Calculated properties

- rhombohedral Hf2Nb2N3 in R-3m, NM calculation: r2SCAN ρ 11.06 g/cm3, cohesive energy per atom 7.17 eV per atom, total density of states (TDOS) at EF 0.26 per eV per atom
- cubic Li3Bi in Fm-3m: HSE06 V/N 18.5 Å³/atom
- cubic KBaBi in F-43m: PBE computed Eg 0.71 eV
- SrBeC4 in R32: r2SCAN ρ 2.12 g/cm3, formation energy ΔEcp relative to the most competing phases 340 meV per atom, cohesive energy per atom 5.82 eV per atom